[HSE06 on r²SCAN geometries] interstitial Mo atom in a-SiC:H with 42% H, charge: 0, configurational average over supercells (remark: not checked against measurements; the glass is a bond-switching model; a saddle is unconfirmed; a lower path may be missing): barrier for 10 Å migration out of its deepest site = 3.99 eV
[r2SCAN meta-GGA] Mo-atom interstitial in amorphous SiCN:H film material with hydrogen concentration of 39 at.%, charge: 0, configurational average over supercells (remark: not checked against measurements; the glass is a bond-switching model; an electronic state is unsure; a saddle is unconfirmed; a lower path may be missing; charge or spin leaves the guest in some cells): barrier for 10 Å migration out of its deepest site = 4.98 eV
[r²SCAN+rVV10 on r²SCAN geometries] interstitial In atom in borosilicate glass with a B:Si ratio of 4:15, charge: +1, configurational average over supercells (remark: not checked against measurements; the glass is a bond-switching model): barrier for 10 Å migration out of its deepest site = 0.77 eV
[r2SCAN meta-GGA] an extra Al atom in amorphous LaAlO3, charge +1, mean over cells (remark: not checked against measurements; a learned potential made the glass; a saddle is unconfirmed): barrier for 10 Å migration out of its deepest site = 3.44 eV
[r2SCAN meta-GGA] Zn interstitial in a-Si3N4, charge: 0, configurational average over supercells (remark: not checked against measurements; a learned potential made the glass; the guest binds to a flaw of the glass in some cells; a lower path may be missing): barrier for 10 Å migration out of its deepest site = 3.56 eV
[r2SCAN meta-GGA] Al interstitial in a-La2O3, charge: +3, configurational average over supercells (remark: not checked against measurements; a learned potential made the glass; may be too low, as a lower state was found; a lower path may be missing): barrier for 10 Å migration out of its deepest site = 5.83 eV
[r²SCAN+rVV10 on r²SCAN geometries] Ca interstitial in a-InGaZnO4, charge: +2, configurational average over supercells (remark: not checked against measurements; a learned potential made the glass; a lower path may be missing): barrier for 10 Å migration out of its deepest site = 2.98 eV
[PBEsol on r²SCAN geometries] K interstitial in a-ZrSiO4, charge: +1, configurational average over supercells (remark: not checked against measurements; a learned potential made the glass): barrier for 10 Å migration out of its deepest site = 2.74 eV